Simulation summary

## rhombohedral WCu₅ [R32]
MACE-MPA-0 (machine-learned potential) results
remark: without LO-TO splitting
highest Γ-point phonon frequency: 223 1/cm

## hexagonal HfAgGa [P-6m2]
hybrid DFT (HSE06) results
remark: without LO-TO splitting
highest Γ-point phonon frequency: 215 1/cm